DFT results

1. HgCd4Te5 (R3m, rhombohedral): HSE06+D3 energy of formation -0.4 eV/atom
2. Bi8Zr3Ti5O28 (P1, triclinic): r2SCANh energy of formation -2.5 eV/atom
3. K3Pb5ThF17 (P1, triclinic): DFT (r2SCAN) energy of formation -3.0 eV/atom
4. Hf4SeS3 (P-6m2, hexagonal): DFT (r2SCAN) energy of formation -1.6 eV/atom
5. Li2ScTiB6 (P2/m, monoclinic): DFT (r2SCAN) energy of formation -0.6 eV/atom
6. stranskiite (CuZn2(AsO4)2): r2SCAN+U energy of formation -1.5 eV/atom
7. SrCa3Al3Si5 (P-6m2): DFT (r2SCAN) energy of formation -0.4 eV/atom
8. Pb4Zr3TiO12 (Pm): hybrid DFT (HSE06) energy of formation -2.5 eV/atom